With RPBE//PBE0-D3(BJ), we obtain for the gas-phase reaction SiCl3OCH3 → SiHCl3 + HCHO a reaction enthalpy at 298 K of 152.8 kJ/mol.

With ωB97M-V//r2SCAN+rVV10, we obtain for MeSO3H adsorbed on amorphous Al2O3 with 7.2 OH per nm² (coverage 0.90 per nm², reacted: split into CH3SO3 (on Al) and H (on O), 1 O-H bond opened) (remark: not checked against measurements; one small patch, and a learned potential made the glass; the surface is metastable, as it has a lower form; other products may be lower) a reactive adsorption energy from the gas (negative if exothermic) of -2.24 eV.

With HSE06 (partly with r2SCAN force constants) + T-matrix and Boltzmann transport, we obtain for substitutional Li on the Si site in beta-Si₃N₄ (P6₃/m, #176) (charge -3, no free-carrier scattering, 1e20 defects/cm³, averaged over directions) (remark: the same calculation in r2SCAN missed its lab check on dopants that give free carriers; the defect's scattering is probably a little low; this method makes the pure crystal's conductivity far too high) a lattice thermal conductivity at 300 K (with only the defect's force-constant change) of 89.6 W/(m K).

Calculations on the Cl_O defect in amorphous Ga₂O₃ (at an O site originally bonded to Ga at 1.86 Å, Ga at 1.94 Å, Ga at 2.05 Å, Ga at 2.08 Å, Fermi level at the conduction band minimum, against ½Cl2 and ½O2) with HSE06 hybrid DFT (remark: a learned potential made the glass; not checked against measurements; one site in one model; the ion has left its site, so it's more like an interstitial near a neutral vacancy; includes a lasting rearrangement of the glass) yield a formation energy (charge -1) of 3.09 eV.